Simulation summary

According to vdW-DF3-opt1, Br at the Se position (Br_Se) in Hf6CoSe2 (space group P31m, #157) (1/6 substitution) (remark: doubtful: it includes the strain energy of another functional's geometry) has a ΔE_sub of 1.90 eV.

According to r2SCAN+rVV10, La2Ni3Si2(110) (space group C2/m, #12) (10.4 Å thick layer) has a surface formation energy of 1.55 J/m^2.

At the HSE06 hybrid DFT level, the (11-20) surface of La3P2 (space group R-3m) (4.1 Å film) shows a calculated energy band gap of 0.00 eV.

According to r2SCAN+SOC, Ge at the B position (Ge_B) in AlBNP (space group Pmc21, #26) (1/8 substitution) has a ΔE_sub of 2.34 eV.

At the r2SCAN meta-GGA level, ordered AlAs0.5Sb0.5(010) (space group R-3m, #166) (5.7 Å thick layer) shows an electronic DOS in a window of about ±0.2 eV centered on the Fermi energy of 0.704 states/eV per atom.

At the HSE12s level, Mg3La4Ge(110) (space group P4/mmm, #123) (8.3 Å thick layer) shows a vacuum work function of 3.24 eV.

According to MS1, Al at the Sn position (Al_Sn) in Nb4SnC2P (space group P-6m2, #187) (1/4 substitution) (remark: doubtful: it includes the strain energy of another functional's geometry) has a ΔE_sub of -0.17 eV.

At the DFT (PBEsol) level, BaAg2VSe2S2 (space group C2, #5) shows an E_form of -0.79 eV/atom.

According to MACE-MPA-0 (machine-learned potential), HfZr5O6 (space group P-62m, #189) (remark: doubtful: it relaxed to a cell whose proportions differ from the given one's by over 8%) has an E_form of -2.45 eV/atom.

According to LAK, Sn4OF6 (space group P212121, #19) (remark: doubtful: it includes the strain energy of another functional's geometry) has an E_form of -2.37 eV/atom.

According to r2SCAN meta-GGA, Gd at the Ta position (Gd_Ta) in rhombohedral double perovskite Ba2BiTaO6 (1/4 substitution) has a largest single-site spin moment (m_max) of 6.787 Bohr magnetons.

According to DFT (PBEsol), BiInO3 (space group Pnma, #62) has a calculated energy band gap of 2.44 eV.